Simulation summary

## amorphous SiO2 with 4.1 OH per nm², reaction O-H* + MoO2Cl2 → O-MoO2Cl* + HCl at a full inhibitor layer of trimethoxy(phenyl)silane (bound by SiPh(OMe)3 + H* → SiC8H11O2* + CH4O; 2.1 per nm²), less one molecule per cell,, 1.45 nm² cell, gas at 10 Pa
transition-state theory on optB88-vdW//r2SCAN+rVV10 results
remark: not checked against measurements; one patch of a glass that a learned potential made; the reference layer relaxed to a lower form; the slab has a lower form; with estimated vibrations
log10(r_net / s⁻¹) per site at 250 °C, competing reactions neglected: 1.5
log10(r_net / s⁻¹) per site at 400 °C, competing reactions neglected: 1.0
log10(r_net / s⁻¹) per site at 550 °C, competing reactions neglected: 0.8